Computed values

When a single silicon vacancy near the boundary between SiO2 and (001) Si0.75Ge0.25 epitaxially strained to Si (8.9 Å from interface 2 on the Si0.75Ge0.25 side, at a site with 1 Ge and 3 Si nearest neighbours) is calculated with TASK (remark: one site in one model; one charge is only metastable; not converged with the cell's size; the same calculation in HSE06 missed its lab check), the transition level above valence band of Si0.75Ge0.25 (+2/+1) is -0.58 eV and the transition level above valence band of Si0.75Ge0.25 (+1/0) is -0.24 eV.
When V_Ge near the interface of a pseudomorphic Si0.75Ge0.25 epilayer on Si(001) (7.6 Å from interface 1 on the Si0.75Ge0.25 side, at a site with 2 Ge and 2 Si nearest neighbours) is calculated with r2SCAN meta-GGA (remark: one site in one model; a nearby site is lower; a lower state of another sort isn't counted; the same calculation in HSE06 missed its lab check), the transition level above valence band of Si0.75Ge0.25 (-1/-2) is 0.34 eV.
When an O vacancy with added H near the interface of HfO2/SiO2 on Si0.75Ge0.25(001) strained to Si (on the amorphous SiO2 side, 0.1 Å from interface 1 between SiO2 and the top (001) face of Si0.75Ge0.25) is calculated with r2SCAN meta-GGA (remark: one site in one model; a metastable level in HSE06; the same calculation in HSE06 missed its lab check), the transition level above valence band of Si0.75Ge0.25 (+1/0) is 0.41 eV and the transition level above valence band of Si0.75Ge0.25 (0/-1) is 0.35 eV.